DFT results

DD-RSH-CAM predicts that Sn substituting for I (site 3 of 4) in BaPdI4O12 in P1 (12.5% Sn) has a calculated ε(lowest unoccupied) − ε(highest occupied) of 2.876 eV, a net spin magnetization integrated over the cell of 1 μ_B and a highest spin moment of any atom of 0.537 μ_B.
DFT (r2SCAN) predicts that MoWS$_2$Te$_2$ in P-6m2 has a calculated ε(lowest unoccupied) − ε(highest occupied) of 0.000 eV.
DFT (PBEsol) gives In$_3$Ga$_2$P$_2$As$_3$ in Imm2 a calculated ε(lowest unoccupied) − ε(highest occupied) of 0.150 eV.
DSH gives a neutral Ga antisite on the I site (next to 2 Ga, 3 K and 1 Na) in K$_2$NaGaI$_4$ in P2/m (32-atom supercell) a calculated ε(lowest unoccupied) − ε(highest occupied) of 1.665 eV, a net spin magnetization integrated over the cell of 2 μ_B and a highest spin moment of any atom of 0.470 μ_B.
SCAN0 gives V substituting for Sr in tetragonal SrTiO3 in I4/mcm (1 in 8) a calculated ε(lowest unoccupied) − ε(highest occupied) of 2.517 eV and a net spin magnetization integrated over the cell of 3 μ_B.
r2SCAN+rVV10 predicts that an I atom occupying a Te lattice site (site 2 of 7) in Ge$_2$Sb$_4$SeTe$_7$ in Pm (substituted fraction x = 1/14) has a calculated ε(lowest unoccupied) − ε(highest occupied) of 0.000 eV.
DFT (PBEsol) predicts that a Br atom occupying a Se lattice site in Cd$_2$Hg$_2$SeTe$_3$ in Pm (16.7% Br-doped) has a calculated ε(lowest unoccupied) − ε(highest occupied) of 0.000 eV.
OFR2 gives In2Ga2PSb3 in P3m1 a calculated ε(lowest unoccupied) − ε(highest occupied) of 0.000 eV.
HISS predicts that a Fe atom occupying a Si lattice site in quartz (SiO$_2$) in P3$_2$21 (substituted fraction x = 1/9) has a calculated ε(lowest unoccupied) − ε(highest occupied) of 2.806 eV, a net spin magnetization integrated over the cell of 4 μ_B and a highest spin moment of any atom of 3.309 μ_B.
DFT (LDA) predicts that a Sb atom occupying a Se lattice site in CuIn$_2$AsSe$_2$ in I-4m2 (substituted fraction x = 1/10) has a calculated ε(lowest unoccupied) − ε(highest occupied) of 0.000 eV.
LAK gives a N atom occupying an O lattice site (2-fold site) in SbTaO$_4$ in Pnna (6.25% N-doped) a calculated ε(lowest unoccupied) − ε(highest occupied) of 1.105 eV.
DFT (PBEsol) predicts that an Al atom occupying an Ag lattice site in chalcopyrite AgInS$_2$ in I-42d (substituted fraction x = 1/8) has a calculated ε(lowest unoccupied) − ε(highest occupied) of 0.000 eV.